DFT results

Formula & Symmetry & Case & Method & Lowest zone-center optical phonon frequency (negative if imaginary) [cm^-1] \\
\hline
Ti2Si2O7 & C2/m & - & MACE-MPA-0 (machine-learned potential) & 92.58 \\
C$_{2}$H$_{4}$Sb$_{4}$ & Cc, no. 9 & P = 4.5 GPa & r2SCAN+D3(BJ) & 50.33 \\
C$_{7}$H$_{9}$NO$_{6}$S & P$\bar{1}$, no. 2 & P = 0.5 GPa & rVV10 & 51.13 \\
C$_{5}$H$_{4}$N$_{2}$O$_{2}$ & P2$_{1}$/m, no. 11 & P = 3 GPa & r2SCAN+D3(BJ) & 58.99 \\
C$_{4}$CrW$_{2}$Zr & R3m, no. 160 & - & MACE-MPA-0 (machine-learned potential) & -41.04 \\
Cu$_{4}$IrTa & F$\bar{4}$3m, no. 216 & - & LDA & 110.9 \\
AgAuPd$_{2}$W$_{2}$ & Imma, no. 74 & - & MACE-MPA-0 (machine-learned potential) & -33.16 \\
C$_{8}$H$_{12}$N$_{4}$ & P$\bar{1}$, no. 2 & P = 0.5 GPa & rVV10 & 79.78 \\
C12H10N2Te2 & P1 & at 4.5 GPa & r2SCAN+D3(BJ) & 59.68 \\
Fe2Al3Ga & Fd-3m & - & PBEsol & 121.2 \\
B$_{2}$NSb & - & 2D form & PET-MAD-S 1.6 (machine-learned potential) & 126.2 \\
Rh7Al & Fm-3m & - & PBEsol & 124.2 \\